Calculated properties

Compound	Case	Functional	Remark	Initial-state O 1s binding-energy shift (relative to its element's mean in the defect-free film) [eV]	Initial-state O 1s binding-energy shift (relative to the same atom without the defect) [eV]
In-Ga-Zn oxide (amorphous, 10:1:1 metal atomic ratio)	O atom (bonded to 4 In; 3.99 Å from the defect) at an O vacancy (charge +2; the missing O was bonded to 4 In; nearest metals In at 2.1 Å, In at 2.2 Å, In at 2.5 Å, In at 2.7 Å and In at 3.0 Å)	DFT (r2SCAN)	not checked against measurements; a learned potential made the glass; includes a lasting rearrangement of the glass; without the cell's charged background, about 0.2 eV higher per unit of positive charge; with the core hole its sign may differ	-0.33	0.08